Computed values

With DFT-r2SCAN, we obtain for MnCo10B3 (space group Fm-3m, no. 225) a net moment of 1.2 μB per atom.
With DFT-r2SCAN, we obtain for CaHfGeO5 (space group C2/c, no. 15) a net moment of 0.0 μB per atom.
Calculations on Cs2Ba3Mo3Re2O20 (space group I41/a) with DFT-r2SCAN yield a net moment of 0.0 μB per atom.
With r2SCAN+rVV10, we obtain for Ba2Ta2O7 (space group Cmcm) a net moment of 0.0 μB per atom.
With DFT-r2SCAN, we obtain for W8MoCd (space group C2/m, no. 12) a net moment of 0.0 μB per atom.
With DFT-r2SCAN, we obtain for RbZrTi4NbSi10As2 (space group Pmmn, no. 59) a net moment of 0.0 μB per atom.
With DFT-r2SCAN, we obtain for GaTaO4 (space group Cmmm, no. 65) a net moment of 0.0 μB per atom.
Calculations on SrLaMgFeO6 (space group P21/m, no. 11) with r2SCAN+rVV10 yield a net moment of 0.0 μB per atom.
With r2SCAN+rVV10, we obtain for Mg2In12Sn10PTe23 (space group Imm2, no. 44) a net moment of 0.0 μB per atom.
With DFT-r2SCAN, we obtain for Hf2In2C (space group R-3m, no. 166) a net moment of 0.0 μB per atom.
With r2SCAN+rVV10, we obtain for RhSbS (space group Pca21, no. 29) a net moment of 0.0 μB per atom.
Calculations on LuBiO4 (space group P4/nbm) with r2SCAN+rVV10 yield a net moment of 0.0 μB per atom.
With DFT-HSE06, we obtain for La2PN (space group R-3m) a net moment of 0.0 μB per atom.
Calculations on LiCa2IBr2ClF (space group P21/m, no. 11) with r2SCAN+rVV10 yield a net moment of 0.0 μB per atom.
With DFT-r2SCAN, we obtain for Mg3Co (space group P63cm, no. 185) a net moment of 0.0 μB per atom.
Calculations on Ca2MgCrO6 (space group P21/c) with r2SCAN+U yield a net moment of 0.0 μB per atom.
Calculations on Zr16Cd5Ga5N8 (space group P-6m2, no. 187) with DFT-r2SCAN yield a net moment of 0.0 μB per atom.
With DFT-r2SCAN, we obtain for NH4Cd2ClF4 (space group Pmmn, no. 59) a net moment of 0.0 μB per atom.
With r2SCAN+rVV10, we obtain for SrLaYScO5Cl (space group Pcca) a net moment of 0.0 μB per atom.
With DFT-r2SCAN, we obtain for GaAl3O6 (space group R3, no. 146) a net moment of 0.0 μB per atom.
With DFT-r2SCAN, we obtain for GaTe (space group P-3m1, no. 164) a net moment of 0.0 μB per atom.
With DFT-r2SCAN, we obtain for Co3Si (space group Cmmm, no. 65) a net moment of 1.1 μB per atom.
With DFT-r2SCAN, we obtain for SrLa2O4 (space group Fd-3m, no. 227) a net moment of 0.0 μB per atom.
Calculations on WOsC (space group P63mc, no. 186) with DFT-r2SCAN yield a net moment of 0.0 μB per atom.
Calculations on Ba4InAs3Te (space group Pbam, no. 55) with r2SCAN+rVV10 yield a net moment of 0.0 μB per atom.
With DFT-r2SCAN, we obtain for Sc4AlN3 (space group Pmmn) (remark: the magnetic order is undecided) a net moment of 0.1 μB per atom.
Calculations on Na2Mg7 (space group P-3m1, no. 164) with r2SCAN+rVV10 yield a net moment of 0.0 μB per atom.
With DFT-r2SCAN, we obtain for CoRhGe2 (space group Pmn21, no. 31) a net moment of 0.0 μB per atom.
Calculations on AgVWO6 (space group P-1, no. 2) with DFT-r2SCAN yield a net moment of 0.0 μB per atom.
Calculations on Li4Mg4Ge3Se12 (space group Pc) with DFT-r2SCAN yield a net moment of 0.0 μB per atom.
Calculations on OsRh2Ir2Pt (space group P4mm, no. 99) with DFT-r2SCAN yield a net moment of 0.0 μB per atom.
Calculations on Ni5SnO8 (space group Cmmm) with r2SCAN+U yield a net moment of 0.0 μB per atom.